DFT results

Q: What does hybrid DFT (HSE06) give for AlReO4 (C2/m)?
A: The formation enthalpy is -2.19 eV atom⁻¹.

Q: What does r2SCAN+rVV10 give for Mn2Rh2S5 (R3m)?
A: The formation enthalpy is -0.82 eV atom⁻¹.

Task: estimate the r2SCAN+rVV10 result for GaAt3 (C2/m).
Answer: formation enthalpy -0.34 eV atom⁻¹

Task: estimate the DFT (r2SCAN) result for Mg2NbN3 (Cc).
Answer: formation enthalpy -1.22 eV atom⁻¹

Q: What does DFT (r2SCAN) give for CaZnSn2 (P4/mmm)?
A: The formation enthalpy is -0.35 eV atom⁻¹.

Task: estimate the DFT (r2SCAN) result for BaSn2O5 (R-3m).
Answer: formation enthalpy -2.16 eV atom⁻¹

Q: What does DFT (r2SCAN) give for UNb3 (P2_1/m)?
A: The formation enthalpy is 0.02 eV atom⁻¹.

Task: estimate the DFT (r2SCAN) result for Ba3MoN3 (P6_3/m).
Answer: formation enthalpy -0.91 eV atom⁻¹

Experiment gives SnO2 (rutile, P42/mnm) a formation enthalpy of -138.8 kcal/mol.
Task: estimate the DFT (r2SCAN) result for anatase-type tin dioxide (I4_1/amd).
Answer: formation enthalpy -1.78 eV atom⁻¹

Task: estimate the DFT (r2SCAN) result for MoIr (P4/mmm) (spin-paired calculation).
Answer: formation enthalpy -0.32 eV atom⁻¹

Q: What does DFT (r2SCAN) give for MgB2C3 (C2/c)?
A: The formation enthalpy is -0.15 eV atom⁻¹.

Task: estimate the DFT (r2SCAN) result for PdSi6 (R-3m).
Answer: formation enthalpy 0.07 eV atom⁻¹

Q: What does r2SCAN+U give for LiBa4MnW2O12 (P3m1)?
A: The formation enthalpy is -2.77 eV atom⁻¹.

Task: estimate the DFT (r2SCAN) result for HfCr4C5 (P6_3/mmc).
Answer: formation enthalpy 0.04 eV atom⁻¹

Q: What does DFT (r2SCAN) give for YAl3N4 (Cmc2_1)?
A: The formation enthalpy is -1.66 eV atom⁻¹.

Task: estimate the DFT (r2SCAN) result for Hf3TiN5 (C2/m).
Answer: formation enthalpy -1.87 eV atom⁻¹

Task: estimate the r2SCAN+rVV10 result for Ba4Sb2Te (I-42d).
Answer: formation enthalpy -1.58 eV atom⁻¹

Task: estimate the DFT (r2SCAN) result for Na2MgPb (P4/nmm).
Answer: formation enthalpy -0.24 eV atom⁻¹

Q: What does DFT (r2SCAN) give for Ca3SiSe5 (R3m)?
A: The formation enthalpy is -1.63 eV atom⁻¹.

Task: estimate the DFT (r2SCAN) result for TiNbNi2 (Pmmn).
Answer: formation enthalpy -0.26 eV atom⁻¹

Task: estimate the r2SCAN+rVV10 result for CrIr2O7 (P4/nmm).
Answer: formation enthalpy -1.03 eV atom⁻¹

When NiO (Fm-3m) is measured, the formation enthalpy is -250 kJ/mol, or -1.3 eV/atom (298 K).
Q: What does r2SCAN+U give for NiO (P63/mmc)?
A: The formation enthalpy is -1.15 eV atom⁻¹.

Q: What does DFT (r2SCAN) give for Ta7Si (Pmmm)?
A: The formation enthalpy is -0.21 eV atom⁻¹.

Q: What does DFT (r2SCAN) give for MnAlSi2 (P21/c)?
A: The formation enthalpy is -0.20 eV atom⁻¹.

Q: What does r2SCAN+U give for SrV2O5 (C2/c)?
A: The formation enthalpy is -2.80 eV atom⁻¹.

Q: What does r2SCAN+U give for Zn7NiO8 (Cm)?
A: The formation enthalpy is -1.61 eV atom⁻¹.

Q: What does HSE06+D3 give for C2NF3 (R3m)?
A: The formation enthalpy is -0.91 eV atom⁻¹.

Q: What does r2SCAN+U give for BiFe2SbO6 (Cmc21)?
A: The formation enthalpy is -1.52 eV atom⁻¹.

Q: What does DFT (r2SCAN) give for BCN (R-3m)?
A: The formation enthalpy is -0.91 eV atom⁻¹.

Q: What does r2SCAN+rVV10 give for ordered Sb2Se2.5S0.5 (P2_1/m)?
A: The formation enthalpy is -0.29 eV atom⁻¹.

Task: estimate the r2SCAN+rVV10 result for V2Mo3S10 (Cmcm).
Answer: formation enthalpy -1.00 eV atom⁻¹

Q: What does r2SCAN+rVV10 give for LaThC (P3m1)?
A: The formation enthalpy is -0.24 eV atom⁻¹.